RPBE//r2SCAN+rVV10 predicts that the etch reaction NiCl2(s) + 2 Hacac(g) → Ni(acac)2(g) + 2 HCl(g) of solid NiCl2 [R-3m] (remark: only r2SCAN+rVV10 has a lab check's verdict; another spin state is close in energy) has an overall ΔE per removed atom of 0.58 eV.
RPBE gives the Σ19 (116)[1-10] symmetric tilt grain boundary in bcc W (remark: not checked against measurements) a W_sep (work of separation) of 4.85 J m⁻².
r²SCAN predicts that an N dangling bond (backed by three Ga) with added H near the interface of SiO2 on the polar faces of GaN (1.1 Å from the SiO2/N-face GaN(000-1) interface (interface 2), on the GaN side) (remark: one site in one model; this method missed its lab check) has a length of the N-H bond, charge 0 of 1.019 Å, a harmonic N–H stretching wavenumber in charge state 0 of 3433 1/cm, an anharmonically corrected N-H stretching frequency, q = 0 of 3270 1/cm, a harmonic vibrational frequency of the N-D stretch, charge 0 of 2508 1/cm and an anharmonic N-deuterium stretching vibrational frequency in the 0 charge state of 2421 1/cm.
PBEsol gives pseudomorphic Ru on Cu(110) (remark: the same calculation in r2SCAN+rVV10 missed its lab check on wetting) an energy change per atom on transferring metal from its unstrained bulk to monolayer 1 (negative when it wets) of 1.48 eV, a layer 2 addition energy per atom, relative to the equilibrium bulk metal of -0.10 eV, a layer 3 addition energy per atom, relative to the equilibrium bulk metal of 0.55 eV, a change in surface energy on adding the first monolayer, relative to the bulk metal of 2.63 J m⁻², an adsorption energy per atom of the first monolayer, free-atom reference (positive = exothermic) of 6.29 eV and a burial energy per atom of the first monolayer, below the substrate's top layer of -0.61 eV.
HISS gives N on O's site in amorphous In-Ga-Zn oxide (In:Ga:Zn = 4:2:3) (at an O site originally bonded to Ga at 1.89 Å, Ga at 1.92 Å, In at 2.29 Å, In at 2.30 Å) (remark: a learned potential made the glass; not checked against measurements, and a related check on crystals missed; one site in one model) a (+/-) CTL below the CBM of 1.19 eV and a (+/-) CTL above the VBM of 2.00 eV.
rev-vdW-DF2//r2SCAN+rVV10 gives DMAC on F-capped Si(111) (one F per top Si) (coverage 0.87 per nm², reacted: AlC2H6FCl (with F from the surface, on Si)) (remark: not checked against measurements; an idealized termination; counts from the monomer, though the vapour can be largely dimers; other products may be lower) an energy change on reactive adsorption of the gas-phase molecule (negative if exothermic) of -0.64 eV.
HSE06 on r2SCAN geometries gives a Ga atom (bonded to 4 O; 2.73 Å from the defect) at interstitial H (charge +1; as a hydroxyl; nearest metals In at 2.5 Å, In at 2.7 Å, Ga at 2.7 Å, Ga at 2.9 Å and In at 3.1 Å) in amorphous-phase InGaZnO4 (remark: such values missed their lab check; a learned potential made the glass) a ⁷¹Ga quadrupolar coupling constant C_Q of 9.6 MHz.
HSE06 predicts that the F interstitial complexed with the H interstitial (F_i–H_i) in α-quartz SiO2 (charge +1, spin 1/2, about C1 symmetry, nucleus: Si with 4 O at 1.59 to 1.69 Å, 1.69 Å from the atom with the most spin) (remark: HSE06, which gave the structure, may spread the hole too far; the isotropic part lacks core polarization) has a smallest-magnitude principal value of the ²⁹Si hyperfine tensor of 22.1 MHz, a ²⁹Si hyperfine parameter A2 (principal values ordered by magnitude) of 24.0 MHz and a ²⁹Si principal hyperfine coupling constant of largest magnitude of 24.9 MHz.
rev-vdW-DF2//r2SCAN+rVV10 gives the reaction Cl(g) → Cl(surface) on initially bare Pt(110), after adsorbing 2.3 Cl per nm² (0.87 nm² cell) (remark: r2SCAN+rVV10 missed its lab check; its electronic state is in doubt; r2SCAN+rVV10's magnetism here may be an artefact) a mean ΔE_rxn from zero up to this coverage of -3.42 eV.
r2SCAN+rVV10 gives HfCl4 adsorbed on a full inhibitor layer of aniline (bound by aniline → C6H6N* + H*; 4.5 per nm²), less one molecule per cell, on clean C54-TiSi2(001) (supercell area of 1.57 nm²) (remark: the slab has a lower form) a shortest distance from the molecule's Hf to an inhibitor's C of 2.46 Å, a d_min(Cl_molecule–Ti_surface) of 2.58 Å, a vertical position of the precursor's Hf atom relative to the topmost non-hydrogen atom of the unperturbed layer, positive above of -1.3 Å and a sum of the Bader net atomic charges over the adsorbed molecule of -0.14 e.
CCSD(T)//PBE0-D3(BJ) predicts that the gas-phase reaction W(NtBu)2(OH)2 → W(NtBu)2(OH) + OH (remark: not checked against measurements) has a bond strength as the dissociation enthalpy at T = 298 K of 467.1 kJ/mol.
binary-encounter-Bethe (BEB) theory on Hartree-Fock orbitals with an ωB97M-V threshold gives gaseous SnBr4 (name: tin tetrabromide) (remark: not checked against measurements) a total electron impact ionisation cross-section at 12 eV of 0.414 Å², a total electron impact ionisation cross-section at 15 eV of 3.39 Å², a total electron impact ionisation cross-section at 20 eV of 8.42 Å², a total electron impact ionisation cross-section at 30 eV of 14.3 Å², a total electron impact ionisation cross-section at 50 eV of 18.2 Å² and a total electron impact ionisation cross-section at 70 eV of 18.4 Å².
r2SCAN+rVV10 predicts that pyrrole adsorbed on TiN(111), with a full layer of NH in the places of the next N (coverage 1.08 per nm², intact) (remark: not checked against measurements; an idealized termination) has an adsorption energy, defined as E(adsorbate/surface) − E(surface) − E(free adsorbate) of -0.47 eV.
LDA on r2SCAN+rVV10 geometries predicts that a free-standing (110) film of 6 cation layers cut from tetragonal (P42/nmc) Hf0.5Zr0.5O2 (indexed on a 3.6 × 3.6 × 5.2 Å cell, Hf and Zr in alternate planes, with 2 HCl taken up on each face per 26 Å² cell) (remark: not checked against measurements) has a polymorph energy of the bulk from which the slab was cut, measured from the monoclinic (P21/c) bulk of 84.7 meV per cation.
ωB97M-V//ωB97X-D3(BJ) predicts that the gas-phase ion-pair formation e⁻ + SiCl3(OSiH3) → SiCl3⁻ + SiH3O⁺ (rearranged) + e⁻ (remark: not checked against measurements) has a thermochemical threshold at 0 K of 8.90 eV.
r2SCAN+rVV10 predicts that the band of the antisymmetric Zn-F stretch of F bonded to three Zn (mixed with the skeletal bend at Zn bonded to four F and O; skeletal bend at Zn bonded to two F and two O; 12 modes per cell) on fluorinated wurtzite ZnO(10-10), with 11.9 F per nm² (simulation cell of 1.3 nm²) (remark: such values missed their lab check in r2SCAN+rVV10; less sure, as it couples to atoms that were held) has an intensity-weighted ⟨ν̃_harm⟩ of 378 1/cm.
DD-RSH-CAM gives Sn on Y's site in orthorhombic YF3 [Pnma] a dNN(Sn–F) at q = -3 of 2.19 Å and an off-center distance of the Sn dopant, charge state -3 of 0.52 Å.
B3LYP-D4/C-PCM gives the second intermediate in the aqueous oxidation of the Ga-Sb bond of GaCl2(H2O)-SbH2 (a cluster model of GaSb) by Br2 (3 further explicit waters, etchant at 1 mol/L, multistep oxidation; at this point: with the bond whole and no new group other than water on the metal after the oxidant has split) an internuclear distance of the scissile Ga–Sb bond to the leaving group of 2.697 Å.
ωB97M-V/SMD//B3LYP-D4 predicts that Si-Si bond cleavage in SiH(OH)2-SiH3 (a cluster model of silicon) by OH⁻ in aqueous solution (extra explicit waters: 3, etchant: 1 M, mechanism: associative) (remark: this method missed its lab check) has an electronic energy of the pre-reaction complex with respect to the separated reactants of -86.2 kJ/mol, an electronic energy ΔE of transition state 1 (hydrogen transfer and Si–O bond formation) referenced to the free reactants of -46.7 kJ/mol, a ΔEel (separated reactants → INT1 adduct) of -72.1 kJ/mol, an electronic energy change from the separated reactants to the second transition state, in which the Si–Si bond is cleaved of -62.8 kJ/mol, an electronic energy of the second intermediate (bond cleaved, new group on the central atom) relative to the separated reactants of -99.0 kJ/mol and a TS3 electronic energy (H transfer, vs. free reactants) of -83.7 kJ/mol.
r²SCAN predicts that an O atom (bonded to 4 In; 3.31 Å from the defect) at interstitial H (charge -1; as a hydroxyl; nearest metals Zn at 2.7 Å, In at 2.7 Å, In at 2.8 Å, Zn at 2.8 Å and In at 3.0 Å) in amorphous In-Zn oxide (In:Zn = 1:1) (remark: such values missed their lab check; a learned potential made the glass; it may ionize in a larger cell; metals trap two of the electrons, and in HSE06 such forms are almost never as stable as charge +1; includes a lasting rearrangement of the glass) has a C_Q(¹⁷O) of 1.84 MHz and an electric field gradient asymmetry parameter of 0.28.
rev-vdW-DF2 gives Rh(acac)2* on the Rh(211) surface (acac: acetylacetonate) (remark: this method missed its lab check) a formation energy w.r.t. Rh(s) + CH4(g) + H2O(g) + H2(g) of 8.01 eV.
rev-vdW-DF2//r2SCAN+rVV10 gives the reaction Ru(tmm)(CO)3 → Ru(tmm)(CO)2* + CO* (Ru(tmm)(CO)3 = tricarbonyl(trimethylenemethane)ruthenium) at a full inhibitor layer of 3-hexyne (bound by hexyne → C6H9* + ½ H2; 3.2 per nm²), less one molecule per cell, on bare Ru(0001) (1.57 nm² cell) (remark: not checked against measurements; the inhibitors move aside, over an unknown barrier) an energy change of reaction from isolated reactants to adsorbed products of -1.69 eV.
CCSD(T)//ωB97X-D3(BJ) gives the gas-phase electron-impact dissociative ionization IrO2H2 + e⁻ → O⁺ + Ir(O)H2 + 2e⁻ (remark: not checked against measurements; some of this molecule's thresholds have a large triples correction) a thermochemical threshold at 0 K of 18.39 eV.
transition-state theory on r2SCAN+rVV10 (no better than guessing on published processes) predicts that the initial uptake of HfCl4 after the inhibitor butylphosphonic acid (100 Pa; a layer with a one-molecule gap in each cell wherever it stays) on clean Ru(0001) vs. amorphous HfO2 with 6.7 OH/nm² (precursor partial pressure 10 Pa) (remark: this method missed its lab check on sticking probabilities; first steps on ideal surfaces, not a film's selectivity; one patch of a glass that a learned potential made; this approach missed its lab check on selectivity; uptake on HfO2 may be too high; uptake on Ru(0001) is rough) has a log10 of the ratio of the uptake rate on Ru(0001) to that on HfO2 at 150 °C of -16.3 and a log10 of the ratio of the uptake rate on Ru(0001) to that on HfO2 at 250 °C of -13.9.